Simulation summary

| Formula | Symmetry | System | Functional | Remark | Result |
|---|---|---|---|---|---|
| Ti_Al at the Σ5 (310)[001] STGB of CsCl-type NiAl | - | X_Al substitutional at the GB, distance to GB plane 1.3 Å, one X atom per 0.78 nm² | r²SCAN | not checked against measurements | E_seg vs. substitutional solute in bulk NiAl (E_seg < 0: segregation favored) 0.30 eV |
| AlIr | No. 221 | S in an interstitial position (S_i), ground-state configuration, S adjacent to 2 Al and 3 Ir, for H2S reacting to give dissolved S and free H2 | r²SCAN | not checked against measurements; the real crystal is probably full of vacancies, unlike this ideal one; the small cell strains the interstitial, raising its energy | E_sol (no ZPE) 7.11 eV; E_sol (with ZPE) 7.05 eV |
| substitutional N at the O site in a-InGaZnO with In:Ga:Zn = 2:3:1 | - | on a fourfold-coordinated O site with Ga (1.94, 2.06 Å) and In (2.23, 2.37 Å) neighbors in the defect-free host | HSE | a learned potential made the glass; not checked against measurements, and a related check on crystals missed; one site in one model | reaction energy ΔE for V_O (charge 0) + ½N2 → filled site (charge -1) with E_F at the conduction band minimum (negative if favourable) -0.46 eV; reaction energy ΔE for V_O (charge +2) + ½N2 → filled site (charge -1) with E_F at the conduction band minimum (negative if favourable) -0.41 eV |
| uncovered (111) face of CoSi2 with a terminal silicon–cobalt–silicon trilayer | - | N atom (bonded to 2 C and Ti, and to Si of the surface; one of 3 alike) of intact adsorbed Ti(NMe2)4, adsorbed at a surface density of 0.91 × 10¹⁴ per cm² | RPBE ΔSCF on r2SCAN+rVV10 geometries | its lab check passed, but had no case like this | N 1s XPS peak position on a Fermi-referenced binding-energy scale calibrated with one measured line 398.91 eV |